| formula | system | method | remark | result |
|---|---|---|---|---|
| amorphous TiO<sub>2</sub> with 4.1 OH per 100 Å² of surface | reaction O-H* + HfCl4 → O-HfCl3* + HCl at a full inhibitor layer of pyridine (bound by pyridine + H* → C5H6N*; 1.4 per nm²), in-plane cell area 1.46 nm², pressure of the gas 10 Pa | transition-state theory on rev-vdW-DF2//r2SCAN+rVV10 | not checked against measurements; from a constrained structure, not a true saddle; includes a rearrangement of the surface; one patch of a glass that a learned potential made; the reference layer relaxed to a lower form; with estimated vibrations | log10 of the net rate per site in s⁻¹, ignoring competing reactions (150 °C) 3.8; log10 of the net rate per site in s⁻¹, ignoring competing reactions (250 °C) 4.1; log10 of the net rate per site in s⁻¹, ignoring competing reactions (350 °C) 4.0 |
| β-Si<sub>3</sub>N<sub>4</sub>(0001) surface terminated with 6.0 OH nm⁻² and 6.0 NH nm⁻² | reaction Hacac → acac* + H* (by O-H scission, opening one of the surface's Si-N bonds; Hacac = acetylacetone (enol)), in-plane cell area 1.50 nm², pressure of the gas 10 Pa | transition-state theory on ωB97M-V//r2SCAN+rVV10 | r2SCAN+rVV10 missed its lab check on sticking probabilities; the product can fall back, so it assumes a further step that takes 1 s; the slab has a lower form; with estimated vibrations | log10 of the net rate per site in s⁻¹, ignoring competing reactions (150 °C) -22.2; log10 of the net rate per site in s⁻¹, ignoring competing reactions (250 °C) -20.7; log10 of the net rate per site in s⁻¹, ignoring competing reactions (350 °C) -19.7; log10 of the net rate per site in s⁻¹, ignoring competing reactions (450 °C) -19.0 |
| TiN(111) + 1 ML O (next-layer N sites) + 1/3 ML H (on O) | reaction Ru(tmm)(CO)3 → Ru(tmm)(CO)2* + CO (Ru(tmm)(CO)3 = tricarbonyl(trimethylenemethane)ruthenium), in-plane cell area 0.93 nm², pressure of the gas 10 Pa | transition-state theory on r2SCAN+rVV10 | this method missed its lab check on sticking probabilities; a structure isn't fully relaxed; an approximate top, which may be no true saddle; with estimated vibrations | log10 of the net rate per site in s⁻¹, ignoring competing reactions (150 °C) -13.8; log10 of the net rate per site in s⁻¹, ignoring competing reactions (250 °C) -11.3; log10 of the net rate per site in s⁻¹, ignoring competing reactions (350 °C) -9.5; log10 of the net rate per site in s⁻¹, ignoring competing reactions (450 °C) -8.2 |
| amorphous Ta<sub>2</sub>O<sub>5</sub> with 4.7 OH per 100 Å² of surface | reaction O-H* + MoO2Cl2 → O-MoO2Cl* + HCl at a full inhibitor layer of acetic acid (bound by AcOH + OH* → C2H3O2* + H2O; 3.9 per nm²), less one molecule per cell,, in-plane cell area 1.27 nm², pressure of the gas 10 Pa | transition-state theory on ωB97M-V//r2SCAN+rVV10 | not checked against measurements; from a constrained structure, not a true saddle; one patch of a glass that a learned potential made; other bonds change too; the slab has a lower form; with estimated vibrations | log10 of the net rate per site in s⁻¹, ignoring competing reactions (250 °C) -0.6; log10 of the net rate per site in s⁻¹, ignoring competing reactions (400 °C) 1.1; log10 of the net rate per site in s⁻¹, ignoring competing reactions (550 °C) 0.7 |
| clean W(110) surface | reaction Hf(OtBu)4 → C16H35HfO4* + H* (by C-H scission; Hf(OtBu)4 = tetrakis(tert-butoxo)hafnium) at a full inhibitor layer of butylphosphonic acid (bound by BuPO3H2 → PC4H10O3* + ½ H2; 5.4 per nm²), in-plane cell area 1.48 nm², pressure of the gas 10 Pa | transition-state theory on r2SCAN+rVV10 | not checked against measurements; a surface atom is drawn up, over an unknown barrier; from a constrained structure, not a true saddle; the final products' energy is unknown; with estimated vibrations | log10 of the net rate per site in s⁻¹, ignoring competing reactions (150 °C) -91.6; log10 of the net rate per site in s⁻¹, ignoring competing reactions (250 °C) -75.5; log10 of the net rate per site in s⁻¹, ignoring competing reactions (350 °C) -64.5 |
| clean Cu(111) surface | reaction HfCp(NMe2)3 → Hf(C5H5)(NMe2)2* + NMe2* (HfCp(NMe2)3 = (cyclopentadienyl)tris(dimethylamido)hafnium), in-plane cell area 0.88 nm², pressure of the gas 10 Pa | transition-state theory on rev-vdW-DF2//r2SCAN+rVV10 | this method missed its lab check on sticking probabilities; crowded by its periodic images; the product can fall back, so it assumes a further step that takes 1 s | log10 of the net rate per site in s⁻¹, ignoring competing reactions (150 °C) -8.7; log10 of the net rate per site in s⁻¹, ignoring competing reactions (250 °C) -10.3; log10 of the net rate per site in s⁻¹, ignoring competing reactions (350 °C) -11.4; log10 of the net rate per site in s⁻¹, ignoring competing reactions (450 °C) -12.2 |
| a-MoO<sub>3</sub> with 4.1 OH/nm² (Mo native oxide model) | reaction MoCl5 → MoCl4* + Cl* at a full inhibitor layer of ethanol (bound by EtOH + OH* → C2H5O* + H2O; 3.4 per nm²), less one molecule per cell,, in-plane cell area 1.46 nm², pressure of the gas 10 Pa | transition-state theory on rev-vdW-DF2//r2SCAN+rVV10 | not checked against measurements; from a constrained structure, not a true saddle; one patch of a glass that a learned potential made; the product can fall back, so it assumes a further step that takes 1 s; the top may be a constrained point on the way into the layer; with estimated vibrations | log10 of the net rate per site in s⁻¹, ignoring competing reactions (250 °C) -2.0; log10 of the net rate per site in s⁻¹, ignoring competing reactions (400 °C) -4.8; log10 of the net rate per site in s⁻¹, ignoring competing reactions (550 °C) -6.6 |
| clean Co(0001) surface | reaction Ru(tmm)(CO)3 → C7H5O3Ru* + H* (by C-H scission; Ru(tmm)(CO)3 = tricarbonyl(trimethylenemethane)ruthenium) at a full inhibitor layer of 3-hexyne (bound by hexyne → C6H9* + ½ H2; 3.4 per nm²), less one molecule per cell,, in-plane cell area 1.47 nm², pressure of the gas 10 Pa | transition-state theory on rev-vdW-DF2//r2SCAN+rVV10 | not checked against measurements; an unconfirmed saddle; assumes that the H is carried off; the reference layer relaxed to a lower form; with estimated vibrations | log10 of the net rate per site in s⁻¹, ignoring competing reactions (150 °C) -1.5; log10 of the net rate per site in s⁻¹, ignoring competing reactions (250 °C) -1.5; log10 of the net rate per site in s⁻¹, ignoring competing reactions (350 °C) -1.5 |
| bare Ru(0001) | reaction [C5H6O2]H* + Ru(EtCp)2 → [C5H6O2]Ru(EtCp)* + EtCpH (Ru(EtCp)2 = bis(ethylcyclopentadienyl)ruthenium) at a full inhibitor layer of acetylacetone (enol) (bound by Hacac → C5H7O2* + ½ H2; 2.5 per nm²), less one molecule per cell,, 1.57 nm² cell, gas at 10 Pa | transition-state theory on r2SCAN+rVV10 | not checked against measurements; no saddle was found; the products lie above the transition state; with estimated vibrations | log10 of the net rate per site in s⁻¹, ignoring competing reactions (150 °C) -3.3; log10 of the net rate per site in s⁻¹, ignoring competing reactions (250 °C) -2.9; log10 of the net rate per site in s⁻¹, ignoring competing reactions (350 °C) -2.6 |
| amorphous SiO<sub>2</sub> with 4.1 OH per 100 Å² of surface | reaction Mo(CO)6 → Mo(CO)5* + CO at a full inhibitor layer of butanoic acid (bound by nPrCOOH + OH* → C4H7O2* + H2O; 3.4 per nm²), less one molecule per cell,, in-plane cell area 1.45 nm², pressure of the gas 10 Pa | transition-state theory on optB88-vdW//r2SCAN+rVV10 | not checked against measurements; one patch of a glass that a learned potential made; the slab has a lower form; with estimated vibrations | log10 of the net rate per site in s⁻¹, ignoring competing reactions (150 °C) -4.9; log10 of the net rate per site in s⁻¹, ignoring competing reactions (250 °C) -4.0; log10 of the net rate per site in s⁻¹, ignoring competing reactions (350 °C) -3.4 |
| NH<sub>2</sub>/H-terminated Si(100)-(2×1) (one of each per dimer, all NH<sub>2</sub> on the same side of the dimer row) | reaction NH2* + BuSH → SBu* + NH3 (BuSH = butanethiol), in-plane cell area 1.18 nm², pressure of the gas 10 Pa | transition-state theory on r2SCAN+rVV10 | this method missed its lab check on sticking probabilities | log10 of the net rate per site in s⁻¹, ignoring competing reactions (150 °C) -3.5; log10 of the net rate per site in s⁻¹, ignoring competing reactions (250 °C) -3.3; log10 of the net rate per site in s⁻¹, ignoring competing reactions (350 °C) -3.1; log10 of the net rate per site in s⁻¹, ignoring competing reactions (450 °C) -3.0 |
| amorphous HfO<sub>2</sub> with 6.7 OH per 100 Å² of surface | reaction O-H* + Hf(NMe2)4 → O-Hf(NMe2)3* + HNMe2 (Hf(NMe2)4 = tetrakis(dimethylamido)hafnium) at a full inhibitor layer of 1,2,4-triazole (bound by triazole + OH* → C2H2N3* + H2O; 4.2 per nm²), in-plane cell area 1.19 nm², pressure of the gas 10 Pa | transition-state theory on rev-vdW-DF2//r2SCAN+rVV10 | not checked against measurements; a surface atom is drawn up, over an unknown barrier; one patch of a glass that a learned potential made; with estimated vibrations | log10 of the net rate per site in s⁻¹, ignoring competing reactions (150 °C) -8.0; log10 of the net rate per site in s⁻¹, ignoring competing reactions (250 °C) -7.8; log10 of the net rate per site in s⁻¹, ignoring competing reactions (350 °C) -7.8 |
| clean Mo(110) surface | reaction SiMe3(NMe2) → C5H14NSi* + H* (by C-H scission; SiMe3(NMe2) = (dimethylamino)trimethylsilane), in-plane cell area 1.12 nm², pressure of the gas 10 Pa | transition-state theory on optB88-vdW//r2SCAN+rVV10 | r2SCAN+rVV10 missed its lab check on sticking probabilities; assumes that the H is carried off | log10 of the net rate per site in s⁻¹, ignoring competing reactions (150 °C) 4.4; log10 of the net rate per site in s⁻¹, ignoring competing reactions (250 °C) 4.2; log10 of the net rate per site in s⁻¹, ignoring competing reactions (350 °C) 3.6; log10 of the net rate per site in s⁻¹, ignoring competing reactions (450 °C) 2.9 |
| Cu<sub>2</sub>O(100) surface bearing 5.6 bridging OH groups per nm², representing the native oxide of copper | reaction Mo(C6H6)2 → C12H11Mo* + H* (by C-H scission), in-plane cell area 1.43 nm², pressure of the gas 10 Pa | transition-state theory on r2SCAN+rVV10 | this method missed its lab check on sticking probabilities; a by-product's leaving isn't counted; a lower path may exist; a structure isn't fully relaxed; the product can fall back, so it assumes a further step that takes 1 s | log10 of the net rate per site in s⁻¹, ignoring competing reactions (150 °C) -6.8; log10 of the net rate per site in s⁻¹, ignoring competing reactions (250 °C) -5.4; log10 of the net rate per site in s⁻¹, ignoring competing reactions (350 °C) -4.6; log10 of the net rate per site in s⁻¹, ignoring competing reactions (450 °C) -5.2 |
| hydroxylated monoclinic ZrO2(-111), with 4.5 bridging OH per nm² | reaction O-H* + Hf(MeCp)2Me2 → O-Hf(MeCp)Me2* + MeCpH (Hf(MeCp)2Me2 = dimethylbis(methylcyclopentadienyl)hafnium), 1.33 nm² cell, gas at 10 Pa | transition-state theory on optB88-vdW//r2SCAN+rVV10 | r2SCAN+rVV10 missed its lab check on sticking probabilities; a lower path may exist; with estimated vibrations | log10 of the net rate per site in s⁻¹, ignoring competing reactions (150 °C) -1.5; log10 of the net rate per site in s⁻¹, ignoring competing reactions (250 °C) -1.6; log10 of the net rate per site in s⁻¹, ignoring competing reactions (350 °C) -1.7; log10 of the net rate per site in s⁻¹, ignoring competing reactions (450 °C) -1.8 |
| amorphous Al2O3 with 7.2 OH per nm² | reaction O-H* + AlMe2(OiPr) → O-AlMe2* + iPrOH (AlMe2(OiPr) = isopropoxodimethylaluminium) at a full inhibitor layer of bis(dimethylamino)dimethylsilane (bound by SiMe2(NMe2)2 + H* → SiC4H12N* + C2H7N; 1.8 per nm²), 1.11 nm² cell, gas at 10 Pa | transition-state theory on ωB97M-V//r2SCAN+rVV10 | not checked against measurements; one patch of a glass that a learned potential made; the slab has a lower form; with estimated vibrations | log10 of the net rate per site in s⁻¹, ignoring competing reactions (150 °C) -3.5; log10 of the net rate per site in s⁻¹, ignoring competing reactions (250 °C) 0.0; log10 of the net rate per site in s⁻¹, ignoring competing reactions (350 °C) 1.0 |
| amorphous InGaZnO4 with 6.9 OH per nm² | reaction C4H9S* → C4H8 + S* + H* at a full inhibitor layer of butanethiol (bound by BuSH + OH* → C4H9S* + H2O; 5.2 per nm²), 1.16 nm² cell | transition-state theory on optB88-vdW//r2SCAN+rVV10 | r2SCAN+rVV10 missed its lab check on layers' densities and losses; one patch of a glass that a learned potential made; other bonds change too; the loss may only thin the layer; the slab has a lower form; with estimated vibrations | log10 of the net rate per site in s⁻¹, ignoring competing reactions (150 °C) -7.9; log10 of the net rate per site in s⁻¹, ignoring competing reactions (250 °C) -3.9; log10 of the net rate per site in s⁻¹, ignoring competing reactions (350 °C) -1.2; log10 of the net rate per site in s⁻¹, ignoring competing reactions (450 °C) 0.8 |